Br1 Cl1 Cu2 Te4, two-dimensional (2D) nanosheet
functional: GGA-PBE
conduction band minimum below the vacuum level: 4.27 eV

zircon-type ZrSiO4, (110) surface plane, thickness t = 9.4 Å
functional: RPBE
conduction band minimum below the vacuum level: 3.48 eV

Ge7 Si1 (No. 12), (110) surface plane, 13.0-Å-thick slab passivated with hydrogen
functional: PBE+D3
conduction band minimum below the vacuum level: 3.86 eV

Bi1 S2 (No. 12), (001) surface plane, thickness t = 22.0 Å
functional: PBE0@PBE
conduction band minimum below the vacuum level: 3.37 eV

O4 Sn3 Zn1 (No. 107), two-dimensional (2D) nanosheet, 1-layer-thick film
functional: DFT-LDA
remark: doubtful
conduction band minimum below the vacuum level: 2.95 eV

Ge1 Te1, two-dimensional (2D) nanosheet
functional: PW91
conduction band minimum below the vacuum level: 3.43 eV

α-quartz SiO2, (0001) surface plane, thickness t = 7.4 Å
functional: GGA-PBE
conduction band minimum below the vacuum level: 4.97 eV
lab value: SiO2 (amorphous): electron affinity = 0.9 eV (298 K)

Ag4 O4 W1 (No. 139), (001) surface plane, thickness t = 4.8 Å
functional: r2SCAN meta-GGA
conduction band minimum below the vacuum level: 3.72 eV